columbite-type stannic oxide, uniaxially strained by +2.4% along [001]
functional: HSEsol
E_onset (α = 10 μm⁻¹): 4.822 eV
R at 589 nm: 10.68 %
real refractive index (589 nm): 1.971
absorption index k at 589 nm: 0.000
real refractive index (193 nm): 2.186
absorption index k at 193 nm: 0.381
lab value: unstrained SnO2 (P42/mnm): refractive index 1.997 (at 589 nm)

B2 IrAl (Pm-3m)
functional: MS2
remark: doubtful: the average over energy may be far from the value at the Fermi level itself, and can even change the other way
N(E) within ~0.2 eV of EF: 0.281 states/eV per atom

Ta3Mo4 (R3m)
functional: LDA
N(E) within ~0.2 eV of EF: 0.524 states/eV per atom

SbGa3S4Te2 (Cm)
functional: M08-HX
theoretical bandgap: 3.5 eV

Co2PtPd8 (C2/m)
functional: r²SCAN
net magnetization: 0.6 μB/atom

Ti2Pt3Rh3 (R-3m), on the lattice of Ti2Zn3Rh3
functional: r²SCAN
average nearest-neighbor distance ⟨dNN⟩: 2.668 angstrom
average of the 12 shortest interatomic distances from the Pt site: 2.716 angstrom

LaCuSb2O7Cl (P4/mmm), at 6 GPa
functional: r²SCAN
volume change: -3.946 %

Sn4Zn4Te3Se5 (Cmm2), Cmm2 chemical order, 25% hetero-pairs
functional: vdW-DF
theoretical bandgap: 0.0 eV

InGa3AsBi3 (Amm2)
functional: PBEsol
volume: 31 Å³ per atom

Li2MgCdF6 (P4/mmm)
functional: PBEsol+D3(BJ)
theoretical bandgap: 2.1 eV

Ir3NiCu2 (P4mm)
functional: BEEF-vdW
N(E) within ~0.2 eV of EF: 1.045 states/eV per atom

bismuth tetroxide (I41/amd)
functional: PET-OMat-S (machine-learned potential)
Hill shear modulus: 21.11 GPa
polycrystalline Young's modulus (Hill): 59.52 GPa
ΔE relative to C2/c: 41.94 meV per atom
polycrystalline Poisson's ratio ν (Hill average): 0.409

alpha-tungsten monoboride, uniaxially strained by +3% along [100]
functional: PBEsol
R at 589 nm: 62.46 %
real refractive index (589 nm): 3.587
absorption index k at 589 nm: 4.145
real refractive index (193 nm): 2.176
absorption index k at 193 nm: 2.603

LiMgLa2Ru2Si4 (C222), (001) biaxial strain, ε = +3%
functional: SevenNet-l3i5 (machine-learned potential)
volume: 19 Å³ per atom

Ba5Mn5O13 (P4/m)
functional: r²SCAN
mass per unit volume: 6.183 g/cm³
average nearest-neighbor distance ⟨dNN⟩: 2.116 angstrom
unit-cell edge length a: 8.984 angstrom
c lattice constant: 3.891 angstrom
mean first-shell distance ⟨R⟩ for the Ba site: 2.885 angstrom

MgZn2Se3 (I-4m2)
functional: HSE06@PBE
theoretical bandgap: 2.7 eV

LiCuSnTe3 (P21/m)
functional: vdW-DF2
N(E) within ~0.4 eV of EF: 0.255 states/eV per atom

Pd8Cd (I4/mmm)
functional: MACE-MPA-0 (machine-learned potential)
lowest Γ-point phonon frequency excluding acoustic modes (imaginary reported as negative): 99.77 cm-1

LiBa4TaNb2O12 (I4/mmm)
functional: evGW@r²SCAN
theoretical bandgap: 4.7 eV

C4H12P10S8 (P-1), at 2 GPa
functional: r²SCANh
theoretical minimum direct band gap: 1.277 eV

Nb5Te2 (I4/mmm)
functional: PBEsol+DMFT
largest screened d-shell local moment in the paramagnetic phase: 0.124 μB
largest instantaneous d-shell magnetic moment: 1.751 μB
quasiparticle mass enhancement: 1.104

AgSnZnMnSe4 (C2), 120° spin spiral
functional: r²SCAN
N(E) within ~0.4 eV of EF: 0.257 states/eV per atom
largest on-site spin moment: 4.218 μB
energy relative to the ferromagnetically initialized state: 77.50 meV per Mn atom

Ti4IrNi3 (R-3m), (0001) biaxial strain, ε = +1.6%
functional: PBEsol
volume: 14 Å³ per atom

Ti5In3 (P63/mcm)
functional: SevenNet-0 (machine-learned potential)
Hill shear modulus: 21.62 GPa
polycrystalline Young's modulus (Hill): 60.48 GPa
elastic modulus C11: 129.5 GPa
elastic modulus C12: 88.08 GPa
elastic modulus C13: 82.14 GPa
elastic modulus C33: 129.2 GPa